Simulation summary

1. orthorhombic GeSiO₄ (Cmmm, No. 65), (010) surface plane, 12.3 Å film: MACE-MPA-0 (machine-learned potential) surface energy σ 0.96 J/m^2